Simulation summary

B20 RuGe [P2_13, no. 198], (111) slab, Ru-terminated, with 3 Ge beneath, from the bulk band edges by r2SCAN => electron affinity 4.4 eV
o-MgB12C2, V_B, 8h position, fractional coordinates 0, 0.09, 0.68 by HSE06 (remark: further charges may be stable) => transition level above valence band (+2/+1) 0.37 eV, transition level below conduction band (+2/+1) 2.57 eV, transition level above valence band (+1/0) 0.87 eV, transition level below conduction band (+1/0) 2.07 eV, transition level above valence band (0/-1) 1.78 eV, transition level below conduction band (0/-1) 1.16 eV
ScWN3 [P2_1/m, no. 11], N_i by DD-RSH-CAM (remark: further charges may be stable) => transition level above valence band (-1/-3) 2.86 eV, transition level below conduction band (-1/-3) 0.04 eV
Nb2SeBr3 [C2/m, no. 12] by r2SCAN+rVV10 => exfoliation energy 16.5 meV/Å², exfoliation energy 58 meV/atom, exfoliation energy from a better stacking 17.1 meV/Å², layer states at Fermi level 0.11 per eV per atom, layer step in vacuum level 0.95 eV